{"compound": "encounter complex for gas-phase conversion of ReCl₅ and Zn(C₂H₅)₂ into Re(C₂H₅)Cl₄ and Zn(C₂H₅)Cl by ligand exchange", "system": "on the triplet surface", "method": "PBE0-D3(BJ)//ωB97X-D3(BJ)", "remark": "not checked against measurements; strong spin-orbit coupling is left out", "relative enthalpy ΔH at 298 K (isolated reactants taken as zero) [kJ/mol]": -24.2}
{"compound": "a shorted capacitor of polar (Pca21) Hf0.5Zr0.5O2 (111) between Rh(111) electrodes", "system": "6 cation planes thick, ordered alloy, fcc Rh strained to fit the film, abrupt single-domain model, polarization counted from cubic fluorite, with 1/2 F added for each outermost cation at its top interface, polarized away from the top interface, at the interface that the polarization points toward", "method": "r²SCAN+rVV10", "remark": "not checked against measurements", "interfacial O–Rh contact density (O in the film, Rh in the electrode) [per nm²]": 6.6, "minimum d(O–Rh) across the interface (film O, electrode Rh) [Å]": 2.01, "mean interfacial bond length between film O and electrode Rh [Å]": 2.06, "interfacial Zr–Rh contact density (Zr in the film, Rh in the electrode) [per nm²]": 17.7, "minimum d(Zr–Rh) across the interface (film Zr, electrode Rh) [Å]": 2.86, "mean interfacial bond length between film Zr and electrode Rh [Å]": 3.36}
{"compound": "shorted capacitor of tetragonal (P4mm) PbZr0.5Ti0.5O3 (001) between Ru(0001) electrodes", "system": "11 cation planes thick, ending in PbO, ordered alloy, hcp Ru strained to fit the film, single domain", "method": "LDA on r²SCAN+rVV10 geometries", "remark": "the same calculation in r2SCAN+rVV10 missed its lab check; an interface reacted; includes any change in the interface's bonding", "n-type SBH difference between polarization states (away from minus toward the electrode) [eV]": -0.56}
{"compound": "gaseous HfF4", "system": "name: hafnium tetrafluoride", "method": "binary-encounter-Bethe (BEB) theory on G0W0 levels//ωB97X-D3(BJ)", "remark": "not checked against measurements", "electron-impact total ionization cross section (TICS) at 500 eV [Å²]": 5.02, "electron-impact total ionization cross section (TICS) at 1000 eV [Å²]": 3.20}
{"compound": "cubic ZnS (F-43m) with Ga at 3.12% of the Zn positions and a dopant density of 8.0 × 10²⁰ /cm³", "system": "neutral dopants on a regular lattice, r2SCAN cell of the dopant-free crystal, SOC off", "method": "DFT-r2SCAN", "remark": "not checked against measurements", "theoretical energy gap of the pure host crystal [eV]": 2.704}
{"compound": "2×2 Al-adatom reconstruction of clean AlN(0001)", "system": "reaction NH2N(CH3)2(g) → NH2* + N(CH3)2* (dissociative adsorption; NH2 goes to the Al rest atom and N(CH3)2 to the Al adatom) at an adatom and the nearest rest atom (bare Al and bare Al), in-plane supercell area of 1.00 nm²", "method": "r²SCAN+rVV10", "ZPVE correction to ΔE‡ referenced to the adsorbed reactants [eV]": -0.08, "zero-point vibrational energy (ZPVE) correction to the transition state energy with respect to the isolated reactants [eV]": -0.03, "zero-point energy correction to the adsorption energy before reaction [eV]": 0.05, "ZPE correction to ΔE_r, separated reactants → product [eV]": -0.02}
{"compound": "tetragonal strontium titanate", "space_group": "I4/mcm", "system": "Rh-for-Ti substitution, μ_tot(q = +1) = 2 μB, μ_tot(q = 0) = 1 μB", "method": "r²SCAN + one-dimensional multiphonon theory with HSE06 coupling", "remark": "the carrier changes its orbital on the way; depends on the cell's size; may include a distortion of the host itself; from an extrapolated curve; other routes probably dominate; such values missed their lab check badly, and real capture can be far faster", "electron capture cross section by direct multiphonon emission at 300 K for the defect in charge state +1 [cm²]": 1.8e-19}
{"compound": "cyclo[CCHCHCHCH] adsorbed on Si-terminated IrSi(011) (axes b < a < c) precovered with 15.3 Si per nm²", "system": "in-plane cell area 1.57 nm²", "method": "optB88-vdW//rev-vdW-DF2", "remark": "the same calculation in rev-vdW-DF2 missed its lab check on clean surfaces; the surface itself rearranges; an adsorbed state may be short-lived; the layer is metastable", "formation energy ΔE_f with respect to gaseous CH₄ and H₂ [eV]": 5.01, "change in adsorption energy relative to the clean surface (positive = weaker binding) [eV]": -0.64}
{"compound": "migration of the S atom deeper into Ir at its (111) surface", "system": "1.7 S atoms/nm², from the lowest-energy site within 2.15 Å below the surface to the lowest-energy site at a depth of 2.15–4.3 Å", "method": "rev-vdW-DF2", "remark": "not checked against measurements; metastable, as a structure with a displaced host atom lies lower; the saddle leads to a state with a displaced host atom; not the effective barrier, as the route passes a lower minimum that would trap the atom", "energy of the saddle point relative to the starting site, without zero-point energy [eV]": 2.68}
{"compound": "individual Ga atom on a free-standing 1H-WS₂ monolayer in which O occupies one S site of the upper S plane", "method": "HSE06+rVV10 on r²SCAN+rVV10 geometries", "remark": "the same calculation in r2SCAN+rVV10 missed its lab check", "depth of the deepest binding site below the free-atom energy (positive if bound) [eV]": 1.38, "transition-state energy relative to the isolated atom, for passage through the sheet [eV]": 4.36, "energy relative to an adatom on the pristine sheet at its deepest site [eV]": -0.38, "energy at the through-sheet saddle point with respect to an adatom on the defect-free sheet [eV]": 5.36}
{"compound": "α-quartz silica", "system": "Zr-for-Si substitution complexed with a Zr-for-Si substitution, μ_tot(q = +1) = 1 μB, μ_tot(q = 0) = 0 μB", "method": "DD-r²SCAN", "remark": "it has rearranged away from the named sites; the pair isn't bound at some charges", "total mass-weighted distortion ΔQ (+1/0) [amu^½ Å]": 8.77, "maximum atomic displacement between charge states +1 and 0 [Å]": 0.65}
{"compound": "thermal ALD of cobalt films on Co(0001) from Co(CO)₃(NO), with NH₃ as the second reactant", "system": "doses: 10 Pa for 2 s then 100 Pa for 10 s, with 5 s purges", "method": "a mean-field microkinetic model on RPBE//rev-vdW-DF2 (worse than guessing on published processes)", "remark": "this model missed its lab check; the model has no sink for the precursor's carbon, so any that stays limits growth; no growth of Co; that may be false, as this functional puts deposition too far uphill", "net Co GPC at 200 °C [atoms/nm²]": 0.0055, "net Co GPC at 300 °C [atoms/nm²]": 0.014}
{"compound": "HfO₂ (hafnium oxide)", "space_group": "Pca2₁", "system": "Sr-for-Hf substitution complexed with a Sr-for-Hf substitution, charge -1, spin 1/2, about C1 symmetry, nucleus: O with 1 O at 2.06 Å and 4 Hf at 2.14 to 2.29 Å, 2.06 Å from the atom with the most spin", "method": "DFT-HSE06", "remark": "the electron may be partly the host's own", "integrated p spin density inside the atomic PAW sphere [electrons]": 0.297}
{"compound": "otherwise clean Si(001)-2×1", "system": "band of the Si-Cl stretch of Cl bonded to Si (one mode per cell) at the reacting site before the step Cl* + H* → HCl(g) (at the two atoms of one dimer (Si-Cl and C-H)), 2.4 nm² cell", "method": "DFT-PBEsol", "harmonic wavenumber [cm^-1]": 519}
{"compound": "interstitial H in amorphous In-Ga oxide (In:Ga = 1:5)", "system": "180-atom sample no. 1", "method": "r²SCAN + transition-state theory", "remark": "a learned potential made the glass; the activation energy is too high, to judge by measurements", "log D (base 10, D in cm²/s) for the +1 charge state at 100 °C": -19.8, "log D (base 10, D in cm²/s) for the +1 charge state at 200 °C": -15.9}
{"compound": "amorphous indium gallium zinc oxide with an atomic ratio of In:Ga:Zn = 1:4:1", "system": "Ga atom (with a share of the trapped electrons; neighbours O at 1.86, 1.86 and 1.95 Å; nearest metal In at 2.59 Å; 3.9 Å from the defect) at interstitial H (charge -1; as a hydroxyl; nearest metals Ga at 2.5 Å, Zn at 2.5 Å, Ga at 2.5 Å, Ga at 2.5 Å and Ga at 2.7 Å)", "method": "HSE06 ΔSCF on r²SCAN geometries", "remark": "not checked against measurements; a learned potential made the glass; metals trap two of the electrons, and in HSE06 such forms are almost never as stable as charge +1; includes a lasting rearrangement of the glass; without the cell's charged background, about 0.2 eV higher per unit of positive charge", "Ga 2p XPS binding energy shift vs. the mean over Ga atoms in the defect-free film [eV]": -0.25}
{"compound": "O absorbed interstitially just under the Al-terminated NiAl(100) surface", "system": "1.5 O/nm², most stable site at a depth of 2.15–4.3 Å", "method": "rev-vdW-DF2", "O vib. freq. (fixed host, min. of 3 modes) [cm^-1]": 362, "O vibrational frequency (second highest of three modes, frozen lattice) [cm^-1]": 400, "vibrational wavenumber of O in the frozen host (highest of its three modes) [cm^-1]": 736}
{"compound": "InP (indium phosphide)", "space_group": "F-43m", "system": "non-dissociated screw dislocation, Burgers vector 1/2⟨110⟩, line along ⟨110⟩, core structure: shuffle set, in the middle of a six-membered ring, dipole array with cores 20 Å apart", "method": "dielectric-dependent r²SCAN hybrid on r²SCAN geometries", "remark": "not checked against measurements", "dislocation energy per unit length, including core and elastic contributions [eV/Å]": 0.710}
{"compound": "protolytic elimination of HBr from MoO₂Br₂ + CH₃SH to form MoO₂(CH₃S)Br in the gas phase", "method": "r²SCAN-D4//ωB97X-D3(BJ)", "remark": "the same calculation in ωB97M-V missed its lab check on activation energies", "ΔH‡ (298 K, singlet path, vs. separated reactants) [kJ/mol]": 44.6}
{"compound": "Ru₂Si", "space_group": "Pnma", "system": "unsupported (010) film with a thickness of 0.2 nm, made, thickness of 1 atomic plane", "method": "PBEsol on rescaled r²SCAN geometries", "remark": "not checked against measurements", "energy ΔE above the bulk crystalline phase (T = 0 K) [eV/atom]": 2.209, "effective surface energy γ_eff at 0 K (excess energy per nominal area) [J m⁻²]": 2.75}
{"compound": "NiCl₂(10-14) slab with one more NiCl₂ unit", "system": "reaction NiI* + Cl* → NiClI(g) at the added Ni atom (originally bonded to 4 Cl), surface area of 1.44 nm² per cell", "method": "rev-vdW-DF2//r²SCAN+rVV10", "remark": "not checked against measurements; its electronic state is in doubt", "desorption energy (E_des) of the etch product [eV]": 1.17}
{"compound": "unsupported (100) film of bct (P42/mnm) ZnO, 6 cation layers thick", "system": "indexed with a = 5.5 Å, b = 5.5 Å, c = 3.3 Å, (2×1) slab, each surface with 2 adsorbed HF per 36 Å²", "method": "r²SCAN+rVV10", "remark": "the same calculation in HSE06 missed its lab check; sensitive to the arrangement of H; the k-mesh can miss a band edge", "ionisation energy I from bulk E_v (mean of top and bottom faces) [eV]": 7.09}
{"compound": "capacitor at V = 0 (film: wurtzite AlN (0001), both electrodes: TiN (111) with Ti termination)", "system": "8 cation planes thick, rock-salt TiN strained to fit the film, abrupt single-domain model, with 1/3 N added for each outermost cation at its top interface, polarized away from the top interface, planes counted from the interface that the polarization points away from", "method": "r²SCAN+rVV10", "remark": "not checked against measurements", "cation ⟨q_Bader⟩ in cation layer 1 [e]": 2.40, "cation ⟨q_Bader⟩ in cation layer 2 [e]": 2.39, "cation ⟨q_Bader⟩ in cation layer 3 [e]": 2.40, "cation ⟨q_Bader⟩ in cation layer 4 [e]": 2.40, "cation ⟨q_Bader⟩ in cation layer 5 [e]": 2.40, "cation ⟨q_Bader⟩ in cation layer 6 [e]": 2.40}
{"compound": "substitutional C on an O site with added H near the amorphous SiO₂/amorphous InGaZnO₄ interface", "system": "in the amorphous InGaZnO₄, 4.0 Å away from interface 1", "method": "DFT-r2SCAN", "remark": "one site in one model; includes a wider rearrangement of the stack; an unsure charge correction; the passivant doesn't stay bonded at the defect; not checked against measurements", "H binding energy relative to interstitial H 6.0 Å into a-InGaZnO₄, positive if bound, E_F at the VBM of a-InGaZnO₄ [eV]": 0.52, "E_b(H) referenced to H interstitial 6.0 Å inside a-InGaZnO₄, bound > 0, E_F = midgap of a-InGaZnO₄ [eV]": 0.52, "energy to release H to an interstitial site 6.0 Å into amorphous InGaZnO₄, Fermi level at the CBM of amorphous InGaZnO₄ [eV]": 0.33}